Simulation summary

Calculations on an ordered monolayer of the carboxylic acid C9H18O2 (R-COOH → RCOO* + H*, R = octyl, H* on a surface anion) on unpassivated (110) face of rutile-structured SnO₂ with optB88-vdW on rev-vdW-DF2 geometries (remark: not checked against measurements; sensitive to the slab's thickness; a small difference, which magnifies errors) yield a reaction energy per additional molecule as coverage goes from 2.33 to 3.11 nm⁻² (negative if favourable) of -2.9 eV. Calculations on an ordered monolayer of the aminosilane C10H17NSi (O-H* + R-SiMe2(NMe2) → O-SiMe2R* + HNMe2, R = phenyl) on 4H-SiC(0001) with one OH on every top-layer Si atom with r2SCAN+rVV10 on rev-vdW-DF2 geometries (remark: not checked against measurements; on the hexagonally stacked one of this polytype's two terraces; a small difference, which magnifies errors) yield a reaction energy per additional molecule as coverage goes from 2.44 to 3.05 nm⁻² (negative if favourable) of -0.2 eV. Calculations on an ordered monolayer of the thiol C8H18S (R-SH → RS* + H*, R = octyl, H* on a surface anion) on clean RuO₂(110) with optB88-vdW on rev-vdW-DF2 geometries (remark: not checked against measurements; r2SCAN+rVV10's magnetism here may be an artefact; a small difference, which magnifies errors; at one density or more, a packing that reacted further is lower, so the layer may not last; at one density or more, without spin, though the layer may be magnetic) yield a reaction energy per additional molecule as coverage goes from 3.40 to 5.10 nm⁻² (negative if favourable) of -2.1 eV. With BEEF-vdW on rev-vdW-DF2 geometries, we obtain for an ordered monolayer of the amine C6H7N (R-NH2 → RNH2*, R = phenyl) on bare monoclinic ZrO2(-111) (remark: not checked against measurements; a small difference, which magnifies errors) a reaction energy per additional molecule as coverage goes from 2.25 to 4.51 nm⁻² (negative if favourable) of -0.4 eV. With r2SCAN+rVV10 on rev-vdW-DF2 geometries, we obtain for an ordered monolayer of the carboxylic acid C12H22O2 (R-COOH → RCOO* + ½ H2, R = undec-10-enyl) on unmodified iridium (111) (remark: not checked against measurements; a thicker slab probably binds a little more strongly; a small difference, which magnifies errors) a reaction energy per additional molecule as coverage goes from 3.93 to 4.49 nm⁻² (negative if favourable) of -2.2 eV and a reaction energy per additional molecule as coverage goes from 4.49 to 5.24 nm⁻² (negative if favourable) of -1.4 eV. With optB88-vdW on rev-vdW-DF2 geometries, we obtain for an ordered monolayer of the thiol C12H26S (R-SH → RS* + ½ H2, R = dodecyl) on unmodified rhenium (0001) (remark: not checked against measurements; a small difference, which magnifies errors) a reaction energy per additional molecule as coverage goes from 3.81 to 4.36 nm⁻² (negative if favourable) of -2.9 eV and a reaction energy per additional molecule as coverage goes from 4.36 to 5.08 nm⁻² (negative if favourable) of -2.0 eV. Calculations on an ordered monolayer of the carboxylic acid C12H24O2 (R-COOH → RCOO* + H*, R = undecyl, H* on a surface anion) on unpassivated (110) face of rutile-structured TiO₂ with BEEF-vdW on rev-vdW-DF2 geometries (remark: not checked against measurements; sensitive to the slab's thickness; a small difference, which magnifies errors; at one density or more, not every molecule is bonded to the surface; at one density or more, protons moved, so the layer isn't quite the equation's product) yield a reaction energy per additional molecule as coverage goes from 3.49 to 5.23 nm⁻² (negative if favourable) of -1.0 eV. With optB88-vdW on rev-vdW-DF2 geometries, we obtain for an ordered monolayer of the thiol C6HF5S (R-SH → RS* + ½ H2, R = pentafluorophenyl) on unmodified aluminum (111) (remark: not checked against measurements; a thicker slab binds a little more weakly; a small difference, which magnifies errors) a reaction energy per additional molecule as coverage goes from 2.90 to 3.63 nm⁻² (negative if favourable) of -1.4 eV and a reaction energy per additional molecule as coverage goes from 3.63 to 4.15 nm⁻² (negative if favourable) of -0.7 eV. With r2SCAN+rVV10 on rev-vdW-DF2 geometries, we obtain for an ordered monolayer of the carboxylic acid C5H10O2 (R-COOH → RCOO* + ½ H2, R = butyl) on unmodified titanium (0001) (remark: not checked against measurements; r2SCAN+rVV10's magnetism here may be an artefact; a small difference, which magnifies errors; at one density or more, a carboxylate has bent over, and binds through its carbon too; at one density or more, without spin, though the layer may be magnetic) a reaction energy per additional molecule as coverage goes from 3.85 to 4.49 nm⁻² (negative if favourable) of -5.5 eV and a reaction energy per additional molecule as coverage goes from 4.49 to 5.39 nm⁻² (negative if favourable) of -3.3 eV. Calculations on an ordered monolayer of the alkyne C14H26 (R-C≡CH → RCC* + ½ H2, R = dodecyl) on clean NiAl(110) with optB88-vdW on rev-vdW-DF2 geometries (remark: not checked against measurements; a small difference, which magnifies errors) yield a reaction energy per additional molecule as coverage goes from 3.46 to 4.33 nm⁻² (negative if favourable) of -3.0 eV. With optB88-vdW on rev-vdW-DF2 geometries, we obtain for an ordered monolayer of the thiol C10H5F17S (R-SH → RS* + H*, R = 1H,1H,2H,2H-perfluorodecyl, H* on a surface anion) on bare tetragonal SrTiO3(001), TiO2-ended (remark: not checked against measurements; a small difference, which magnifies errors) a reaction energy per additional molecule as coverage goes from 1.65 to 2.20 nm⁻² (negative if favourable) of -1.1 eV and a reaction energy per additional molecule as coverage goes from 2.20 to 3.30 nm⁻² (negative if favourable) of -2.2 eV. Calculations on an ordered monolayer of the sulfonic acid C12H26O3S (R-SO3H → RSO3* + H*, R = dodecyl, H* on a surface anion) on alpha-phase Al₂O₃ with a clean exposed (11̄02) plane with r2SCAN+rVV10 on rev-vdW-DF2 geometries (remark: not checked against measurements; a small difference, which magnifies errors) yield a reaction energy per additional molecule as coverage goes from 2.74 to 4.11 nm⁻² (negative if favourable) of -4.8 eV.